Calculated properties

amorphous In-Ga oxide (In:Ga = 1:2), O atom (bonded to 3 In; 2.54 Å from the defect) at interstitial H (charge -1; as H on metal; nearest metals Ga at 1.8 Å, In at 2.1 Å, In at 2.4 Å, In at 3.3 Å and Ga at 3.5 Å)
functional: HSE06 on r2SCAN geometries
remark: such values missed their lab check; a learned potential made the glass; usually not the lowest form at this charge; includes a lasting rearrangement of the glass
oxygen-17 quadrupolar coupling C_Q: 5.74 MHz

bare Ir(111), band of the C-C stretch of CH3 bonded to C (2 modes per cell) at the reacting site before the step ZnEt* → Zn* + Et* (earlier: ZnEt2 dissociates at its bond to Et), 1.0 nm² cell
functional: r2SCAN+rVV10
remark: such values missed their lab check in r2SCAN+rVV10; noisy force constants
intensity-weighted mean harmonic frequency: 1006 cm-1
harmonic frequency ω of the deuterated analog (D for H): 882 cm-1

wurtzite zinc(II) oxide in P6_3mc, (In(Zn)–Na(Zn)) defect complex, Cs-symmetric defect, net charge 0
functional: RPBE at r2SCAN's lattice
⟨d(Na–O)⟩ over 4 O neighbors of the defect Na: 2.155 Å

zirconium diboride in P6/mmm, vacancy-mediated migration of Bi, on the Zr sublattice, in a pair with one Zr vacancy
functional: DFT-r2SCAN
remark: not checked against measurements; may not be converged with the cell's size
binding energy of the solute–vacancy pair (positive values mean binding): 0.54 eV

the gas-phase protolysis Ir(EtCp)(CO)2 + HCOOH → Ir(HCOO)(CO)2 + EtCpH, EtCpH: 1-ethylcyclopentadiene
functional: ωB97M-V//ωB97X-D3(BJ)
remark: this method missed its lab check on activation energies; part of the path wasn't followed, so the barrier may be higher
enthalpy of the singlet transition state relative to the separated reactants at 298 K: 98.2 kJ mol⁻¹

monoclinic zirconium dioxide, Se(O) defect, O site type: 4 × Zr at mean 2.21 Å, spin polarization 1 μB at q = +5 and 0 μB at q = +4
functional: DFT-HSE06
remark: it has rearranged away from the named sites; one charge is never the lowest (negative U); an unsure charge correction; the host also self-traps holes; such barriers missed their lab check, and real ones can be far lower
classical hole trapping barrier from configuration-coordinate potential energy curves, defect charge +4 before capture: 0.10 eV
activation barrier for capture of a hole at charge +4, Marcus model: 0.10 eV

the reaction HCOOH* → HCO* + OH* on Mo(110) precovered with 2.3 (Cp) per nm², 1.75 nm² cell
functional: harmonic transition-state theory on optB88-vdW//rev-vdW-DF2
remark: the same calculation in rev-vdW-DF2 missed its lab check on clean surfaces' barriers; any barrier to entering the layer is left out
base-10 logarithm of the reaction probability per incident gas molecule at 300 °C, if not blocked by the layer: 0.0

non-crystalline In–Ga–Zn oxide with [In]:[Ga]:[Zn] = 1:4:1, O atom (bonded to 1 In, 1 Ga and 2 Zn; 3.33 Å from the defect) at an O vacancy (charge 0; the missing O was bonded to 1 In, 1 Ga and 1 Zn; nearest metals In at 2.3 Å, Zn at 2.3 Å, Ga at 2.6 Å, Ga at 2.6 Å and Zn at 3.2 Å)
functional: DFT-r2SCAN
remark: not checked against measurements; a learned potential made the glass; it may ionize in a larger cell; includes a lasting rearrangement of the glass; with the core hole its sign may differ
O 1s BE shift (initial state only) vs. mean O BE of the defect-free film: -0.22 eV
ΔE_B(O 1s, initial state) with respect to the same site in the defect-free cell: -0.21 eV

amorphous In-Ga oxide (In:Ga = 2:1), In atom (bonded to 5 O; 2.87 Å from the defect) at an O vacancy with one H 2.6 Å away (charge -1; as H on metal; the missing O was bonded to 2 In and 1 Ga; the metals nearest to the vacant site are In at 1.4 Å, In at 1.9 Å, Ga at 2.2 Å, In at 3.4 Å and In at 3.4 Å)
functional: DFT-r2SCAN
remark: not checked against measurements; a learned potential made the glass; metals trap two of the electrons, and in HSE06 such forms are almost never as stable as charge +1; without the cell's charged background, about 0.2 eV higher per unit of positive charge; with the core hole its sign may differ
In 1s BE shift (initial state only) vs. mean In BE of the defect-free film: -0.09 eV
ΔE_B(In 1s, initial state) with respect to the same site in the defect-free cell: 0.19 eV

an In dangling bond (backed by two As and two O) near the interface of Al2O3 on In-terminated InAs(001), 1.0 Å into the InAs from interface 1, the upper cation-terminated (001) face of InAs against Al2O3, total charge 0, reaction: In-H → bare In + H in a nearby bond
functional: HISS
remark: one path at one site in one model; the bonds that change differ from those named; an end point may not be fully relaxed; more than one step, with one saddle converged; the path dips below its start; HSE06 and r2SCAN have different tops; not checked against measurements
forward reaction barrier: 1.42 eV

Al3Ni2 in P-3m1, B bound to the Al vacancy, energetically preferred site on the Al sublattice
functional: r2SCAN+rVV10 on rescaled r2SCAN geometries
remark: not checked against measurements; the lowest interstitial has a host atom off its site, which may take a high barrier to reach; in the undisturbed crystal it would dissolve less, bind to vacancies more strongly and perhaps move faster
log₁₀ c_v for 50% B trapping at 100 °C (c_v in vacancies per host atom): -38.8
log₁₀ c_v for 50% B trapping at 400 °C (c_v in vacancies per host atom): -21.5
log₁₀ c_v for 50% B trapping at 800 °C (c_v in vacancies per host atom): -13.4

amorphous Ga-Zn-O with Ga:Zn = 1:5, O atom (neighbours Zn at 1.95 Å (which has 4 O), Zn at 2.02 Å (4 O), Zn at 2.02 Å (4 O), Zn at 2.07 Å (4 O)), quenched, defect-free, sample ID 1, 1 eV broadening applied, energy calibrant: measured ZnO peak
functional: r2SCAN with a full core hole
remark: not checked against measurements; a learned potential made the glass
O K-edge σ_abs at peak 1 of 3: 0.93 Mb
O K-edge XAS peak cross-section (peak 2 of 3): 1.12 Mb
oxygen K-edge X-ray absorption cross section at peak 3 of 3: 0.41 Mb

wurtzite GaN in P63mc, Li on Ga's site next to S on N's site, charge +1, spin 1, about Cs symmetry, nucleus: S with 3 Ga at 2.26 to 2.29 Å and 1 Li at 2.29 Å, part of the defect, 3.13 Å from the atom with the most spin
functional: r2SCAN on HSE06 geometries
e²Qq/h of ³³S: 4.99 MHz
spin density integrated over the atom's Voronoi cell: 0.085 electrons

Pt in Fm-3m, B step (close-packed, with a triangular microfacet) on the (111) surface, unreconstructed, one layer high
functional: r2SCAN+rVV10 on rescaled PBEsol geometries
remark: this method missed its lab check; run without spin, though a magnetic state lies lower
line energy of an isolated step (extrapolated from terraces 5.6 to 15.2 Å wide): 86.4 meV/Å

decomposition of adsorbed Al(CH3)Cl2 to adsorbed AlCl2 and adsorbed CH3 on the Rh(100) surface
functional: optB88-vdW//rev-vdW-DF2
remark: this method puts whole depositions too far uphill
reaction energy with each species adsorbed separately: -0.11 eV

initially clean Cu(100) after adsorption of 3.9 S atoms per nm², in-plane supercell area: 1.01 nm2
functional: r2SCAN+rVV10
number of back bonds broken in the simulation cell: 0

rhombohedral Bi2Se3 in R-3m, Sn on Bi's site, in the growth that favours it most, with chemical potentials relative to the elements of -0.58 eV for Sn and -0.53 eV for Bi
functional: r2SCAN+rVV10 with HSE06 band edges
remark: not checked against measurements
formation energy at the VBM for charge state +1: -0.12 eV
formation energy at the VBM for charge state 0: 0.37 eV
formation energy at the VBM for charge state -1: 0.82 eV
energy of defect formation with the Fermi level at the gap centre: 0.29 eV

HZO in Pc, (Sc(Hf)–H(i)) defect complex, net magnetization 1 μB (q = +1), 0 μB (q = 0), metastable geometry for q = +1
functional: DD-r2SCAN
remark: such values missed their lab check
accepting-mode phonon energy ħΩ for charge state +1, along the +1/0 configuration coordinate: 33 meV
relaxation energy in charge state 0, from the equilibrium geometry of charge state +1: 1.35 eV
dimensionless Huang–Rhys coupling constant S for the defect relaxing in charge state 0 from its charge +1 geometry: 33
accepting-mode phonon energy ħΩ for charge state 0, along the +1/0 configuration coordinate: 36 meV
emission FWHM at 0 K for electron capture in charge state +1: 0.57 eV

hexagonal lanthana, (Hf(La)–Sr(La)) defect complex, lowest-energy configuration for each charge state
functional: DFT-HSE06
remark: not checked against measurements
P_min (q = 0), lowest principal value of the elastic dipole tensor P_ij (P > 0 for expansion): -4.2 eV
second-largest principal component of the elastic dipole tensor for charge state 0 (positive if the defect expands the lattice): -2.9 eV
highest principal component of the elastic dipole tensor, P_max (charge state 0, positive for expansion of the host): 3.1 eV

niobium mononitride in P-6m2, vacancy-mediated migration of La, on the Nb sublattice, in a pair with one Nb vacancy
functional: DFT-r2SCAN
Bader charge of La in the lowest-energy configuration: 1.47 e
magnetic moment of La in the lowest-energy state: 0 μB
ΔV_rel (ground state): 6.3 Å^3
minimum La-N distance in the ground state: 2.33 Å

La_Zr–V_O complex at the 180° (100) domain wall in orthorhombic Pca2_1 ZrO2, tetragonal sense reversed at the wall, polar layers in step, q = +1, defect at (0, 0, 0) and (-0.25, -0.25, 0.25) of the non-polar parent cell, 3-fold O, 51 Å²/defect of wall, moving wall with O passing the cation plane
functional: PBEsol on r2SCAN+rVV10 geometries
remark: not checked against measurements
pristine-wall migration barrier for the same area of wall: 0.086 eV

SiH4/C54-TiSi2(111) (Si termination, I precoverage 6.6 nm⁻²), periodic surface cell of 1.36 square nanometres
functional: r2SCAN+rVV10//rev-vdW-DF2
remark: the same calculation in rev-vdW-DF2 missed its lab check on clean surfaces; the surface itself rearranges; an adsorbed state may be short-lived
surface binding energy of the adsorbate, E_b (negative if bound): -0.20 eV

amorphous In-Ga-O with In:Ga = 1:1, Ga atom (bonded to 4 O; to 5 O without the defect; 2.56 Å from the defect) at interstitial H (charge -1; as a hydroxyl; nearest metals Ga at 2.4 Å, In at 2.5 Å, In at 2.6 Å, Ga at 2.6 Å and Ga at 2.8 Å)
functional: LAK on r2SCAN geometries
remark: such values missed their lab check; a learned potential made the glass; it may ionize in a larger cell; metals trap two of the electrons, and in HSE06 such forms are almost never as stable as charge +1; includes a lasting rearrangement of the glass; the sign means little, as η is near 1
NQCC C_Q for Ga-71: 13.5 MHz

the reaction WBr5(g) + 9 SiH3Cl(g) → WSi2(s) + 5/2 SiBr2(g) + 9/2 SiCl2(g) + 27/2 H2(g)
functional: CCSD(T) with measured sublimation enthalpies and rev-vdW-DF2's formation energy of the solid
ΔH_rxn(298 K): 5.26 eV

amorphous In-Zn-O with In:Zn = 2:1, Zn atom (bonded to 4 O; to 5 O without the defect; 3.23 Å from the defect) at interstitial H (charge -1; as a hydroxyl; nearest metals Zn at 2.4 Å, Zn at 2.7 Å, Zn at 2.7 Å, In at 2.8 Å and In at 2.9 Å)
functional: DFT-r2SCAN
remark: not checked against measurements; a learned potential made the glass; it may ionize in a larger cell; metals trap two of the electrons, and in HSE06 such forms are almost never as stable as charge +1; includes a lasting rearrangement of the glass; without the cell's charged background, about 0.2 eV higher per unit of positive charge; with the core hole its sign may differ
Zn 1s BE shift (initial state only) vs. mean Zn BE of the defect-free film: 0.07 eV
ΔE_B(Zn 1s, initial state) with respect to the same site in the defect-free cell: 0.28 eV

α-aluminium fluoride in R-3c, C(Al) defect, atoms exchanged with reservoirs of the pure elements
functional: DFT-HSE06
remark: an unsure finite-size correction; not checked against measurements
formation energy at the VBM for charge state -5: 58.49 eV

surface-hydroxylated α-Al2O3(0001) with bridge-bonded OH at an areal density of 15.3 nm⁻², band of the symmetric Ru-C stretch of CH bonded to two C and Ru (one mode per cell) at the reacting site after the step O-H* + RuCp2 → O-Ru(C5H5)* + CpH, slab model with a cell area of 1.4 nm²
functional: r2SCAN+rVV10
remark: not checked against measurements; the product may have lower forms; less sure, as it couples to atoms that were held
out-of-plane IR intensity per cell: 3.8 km/mol

As_2O≡Ga• near Al2O3 on cation-terminated In0.5Ga0.5As(001), 0.5 Å into the In0.5Ga0.5As from interface 1, the upper cation-terminated (001) face of In0.5Ga0.5As against Al2O3, total charge 0, reaction: among the atoms of Ga• + NH3, a step that breaks N-H and forms Ga-H and Al-O
functional: r2SCAN + harmonic transition-state theory
remark: one path at one site in one model; a more direct path may be much lower; only H's modes are counted, with one too many at the saddle; no tunnelling; not checked against measurements
forward kinetic isotope effect, k_H/k_D, at 125 °C: 4.1
forward kinetic isotope effect, k_H/k_D, at 400 °C: 2.0

TaN(100) (cubic, clean, distorted), surface Ta atom (bonded to 5 N, and to S of the adsorbate; 0.7 Å below the adsorbate-free surface's top heavy atom) beside intact adsorbed thiophene, surface concentration Γ = 0.65 nm⁻²
functional: PBEsol ΔSCF on r2SCAN+rVV10 geometries
remark: its lab check passed, but had no case like this; the thin slab distorts; the surface is metastable, as it has a lower form; the slab is probably too thin, so it may be 0.4 eV off; its calibration, in a metal, may not carry over
binding energy of the Ta 4f7/2 photoemission line (zero at the Fermi level, calibrated using one measured line): 23.71 eV

non-crystalline In–Ga–Zn oxide with [In]:[Ga]:[Zn] = 3:2:1, O atom (bonded to 1 In, 1 Ga and 1 Zn; 3.98 Å from the defect) at an O vacancy holding one H (charge -1; as H on metal; the missing O was bonded to 2 In, 1 Ga and 1 Zn; nearest metals Zn at 1.8 Å, Ga at 2.0 Å, In at 2.2 Å, In at 2.6 Å and In at 3.3 Å)
functional: HSE06 on r2SCAN geometries
remark: such values missed their lab check; a learned potential made the glass; it may ionize in a larger cell; metals trap two of the electrons, and in HSE06 such forms are almost never as stable as charge +1; includes a lasting rearrangement of the glass
oxygen-17 quadrupolar coupling C_Q: 6.74 MHz

non-crystalline In–Ga–Zn oxide with [In]:[Ga]:[Zn] = 1:3:6, Zn atom (bonded to 4 O; 3.75 Å from the defect) at an O vacancy with one H 4.2 Å away (charge -1; as H on metal; the missing O was bonded to 1 Ga and 3 Zn; the metals nearest to the vacant site are Zn at 1.4 Å, Zn at 1.4 Å, Zn at 1.6 Å, Zn at 3.4 Å and Zn at 3.4 Å)
functional: LAK on r2SCAN geometries
remark: such values missed their lab check; a learned potential made the glass; metals trap two of the electrons, and in HSE06 such forms are almost never as stable as charge +1
⁶⁷Zn quadrupole coupling C_Q (eQV_zz/h): 21.9 MHz

amorphous Si46N32C26H28 (SiCN:H, [H] = 21 at.%), reaction Si-C + H2 → Si-H + H-C of one molecule with one Si-C bond, at one 2.03 Å bond picked for a low transition state, with the attacked Si bonded to 2 N and 2 C, and the leaving C to 4 Si at angles of 112°, 121° and 131° to the bond, with the molecule beside it, before it reacts
functional: r2SCAN+rVV10
remark: the glass is a bond-switching model
partial charge of the attacked silicon from Bader analysis: 2.72 e
Bader charge on the leaving C atom: -2.41 e
Bader charge q of the attacking H from the incoming molecule: 0.04 e
Bader charge of the transferred hydrogen: -0.06 e